First-principles data

compound	case	theory	remark	work function [eV]
TaMoS2Se2	2D slab, +1% in-plane biaxial strain	DFT-PBEsol	-	5.7
CoO2	2D slab, uniaxial strain εyy = +3.2%, y in-plane and ⊥ shortest lattice vector	DFT-PBEsol	-	7.6
Mo3SnSe8	2D slab	DFT (LDA)	doubtful	5.4
WAsBr	2D slab, +0.5% in-plane biaxial strain	DFT-PBEsol	-	4.4
GeSb2Se4	sheet, +1.6% biaxial strain in its plane	rev-vdW-DF2	doubtful	5.2
TaSe2	2D slab	DFT-PBEsol	-	5.4
I	2D slab	DFT-PBE	-	5.6
NbSe2	sheet, -1.2% biaxial strain in its plane	DFT-PBEsol	-	5.5
WS2	sheet	DFT (r2SCAN)	-	5.9
VSn2S6	2D slab, +2% in-plane biaxial strain	DFT-PBE	doubtful	5.9
ordered VS1.5Se0.5	2D slab	DFT-PBEsol	doubtful	5.7
HfTaSe2Te2	2D slab, uniaxially strained by +4% along a shortest lattice vector, transverse dimensions unchanged	DFT-PBE	doubtful	4.4
SnZrBi2Br2	2D slab	MS2	-	4.4
ordered FeS0.5Se0.5	2D slab, uniaxial ε = -1.5% along the shortest lattice translation	PBE0	doubtful: the k-mesh, or the interpolation on it, may be too coarse	4.6
VWS2Se2	2D slab	DFT-PBEsol	-	5.6
FeCl2	2D slab, lattice fixed to that of FeBr2	WC	-	5.5